C₁₈H₈N₄O₂ (space group P2₁/c) (at 1 GPa) was studied in HSE06+D3(BJ), where its wavenumber of the lowest-lying optical phonon at the Brillouin zone centre (negative if imaginary) equals 31.16 cm^-1.
Within r2SCAN+rVV10, C₂N₂Se₂Sn (space group P1̄) (at 3 GPa) is found to have a theoretical E_g of 2.24 eV.
Cu₂RhBr₆ (copper rhodium bromide) (space group R3̄) was studied in HSE06+D3(BJ), where its magnetic moment equals 0.11 μB per atom.
Al₃As₅Ga₄P₂ (space group Imm2) was studied in PET-MAD-S 1.6 (machine-learned potential), where its G_Hill equals 42.07 GPa, its Hill-averaged Young's modulus equals 104.8 GPa, its Voigt-Reuss-Hill Poisson ratio ν_VRH equals 0.246, its Vickers hardness predicted by an empirical model equals 6.352 GPa, its longitudinal wave speed c_L in a polycrystal equals 5.407 km s⁻¹ and its isotropic aggregate V_S equals 3.139 km s⁻¹.